SCAN run on orthorhombic BaPbHf₂O₆ (Pmm2), ε_[001] = +1.6%, uniaxial finished: E_strain = 2.122 meV/atom, uniaxial tensile stress (negative in compression) = 2.850 GPa
PET-OMat-S+D3(BJ) (machine-learned potential) run on rhombohedral aluminium oxide (Al₂O₃) (R3̄), (0001) in-plane biaxial strain of +1.6%, no out-of-plane cell relaxation finished: E_strain = 8.021 meV/atom, average in-plane stress (tensile positive) = 8.602 GPa